First-principles data

Ti3TaMo8 (Immm, #71), (001)-oriented surface, film thickness 14.3 Å by hybrid DFT (HSE06) => work function 4.06 eV
MgRuAs (P-62m, #189), (10-10)-oriented surface, film thickness 17.3 Å by r2SCAN+SOC => work function 4.20 eV
BaInGa2Ge (C2), (100) surface, 4.8 Å film by DFT (PBEsol) => work function 3.76 eV
MgRh2Zn2, thin film exposing the (100) face, ≈14-Å-thick layer, indices in the ordered crystal's lattice basis by DFT (r2SCAN) => work function 4.29 eV
Ba3Mg2 (P4/mmm), (101) surface, 8.4 Å film by DFT (PBEsol) => work function 2.63 eV
SrPt2Ge (P63/mmc, #194), (10-10)-oriented surface, film thickness 11.3 Å by WC => work function 3.43 eV
La6RhCo2 (P-31m), (11-20) surface, 3.5 Å film by DFT (PBEsol) => work function 2.82 eV
Au2SnSb2 (R-3m, #166), (11-20)-oriented surface, film thickness 8.2 Å by hybrid DFT (HSE06) => work function 4.42 eV
La3FeGa3Ge2 (P-62m, #189), (10-10)-oriented surface, film thickness 18.5 Å by DFT (r2SCAN) => work function 2.82 eV
NiB (nickel monoboride) (Pnma, #62), (001)-oriented surface, film thickness 11.8 Å by BEEF-vdW => work function 5.01 eV
Sc2RuIn (P4/mmm, #123), (110)-oriented surface, film thickness 6.9 Å by AM05 => work function 3.57 eV
ScZr2Co, thin film exposing the (100) face, around 9 Å in thickness, indices relative to the ordered structure's axes, outermost Co exchanged for Ni by DFT (PBEsol) => work function 3.59 eV
LiAuP2 (C2/m, #12), (010)-oriented surface, film thickness 14.5 Å by DFT (PBEsol) => work function 4.86 eV
Al2SiTe (I-42d, #122), (110)-oriented surface, film thickness 6.3 Å by DFT-LDA (remark: doubtful) => work function 5.15 eV
PtGeTe (Pca21, #29), (100)-oriented surface, film thickness 12.5 Å by HSE03 => work function 4.77 eV
BaAg4Sb2 (P42/mnm), (100) surface, 8.5 Å film by HISS (remark: doubtful) => work function 4.25 eV
Ta4SnC2P, thin film exposing the (11-20) face, around 8 Å in thickness, indices relative to the ordered structure's axes, outermost Sn exchanged for Al by optB88-vdW => work function 4.41 eV
Mg4ScSe5 (I4/mmm), (110) surface, 10.8 Å film by SOGGA => work function 3.03 eV
IrGe (Pnma, #62), (110)-oriented surface, film thickness 6.0 Å by DFT (PBEsol) => work function 4.75 eV
SrCaAuAg (F-43m), (110) surface, 10.5 Å film by hybrid DFT (HSE06) => work function 2.52 eV
SrAuP (P63/mmc, #194), (11-20)-oriented surface, film thickness 6.5 Å by DFT (PBEsol) => work function 3.90 eV
Ti4CoAl3 (Cm), (010) surface, 7.5 Å film by DFT-LDA => work function 3.48 eV
Ba2As, thin film exposing the (100) face, thickness ≈ 10 Å, Ca substituted for the outermost Ba by hybrid DFT (HSE06) => work function 1.94 eV
Sc2Zn (I4/mmm, #139), (100)-oriented surface, film thickness 9.8 Å by DFT (r2SCAN) => work function 3.32 eV
TiIr2RhAl4 (R-3m), (11-20) surface, 6.4 Å film by DFT (r2SCAN) (remark: not the ground state) => work function 4.66 eV
LaAuGaAl2 (Imm2, #44), (100)-oriented surface, film thickness 8.6 Å by SCAN+rVV10 => work function 4.12 eV
LuIrAl (P-62m, #189), (10-10)-oriented surface, film thickness 12.0 Å by vdW-DF-C09 => work function 2.91 eV
Ti3MoRu2 (P4/mmm, #123), (101)-oriented surface, film thickness 11.6 Å by BLYP => work function 2.96 eV
InBiSe2 (R-3m, #166), (10-10)-oriented surface, film thickness 8.5 Å by DFT (PBEsol) => work function 3.98 eV
YbPt2B (P6222), (11-20) surface, 3.6 Å film by hybrid DFT (HSE06) => work function 3.60 eV
Mg2CuAl (P63/mmc, #194), (0001)-oriented surface, film thickness 12.6 Å by DFT (PBEsol) => work function 2.87 eV
Y6AlSb2 (P-62m, #189), (10-10)-oriented surface, film thickness 21.2 Å by DFT (r2SCAN) => work function 3.10 eV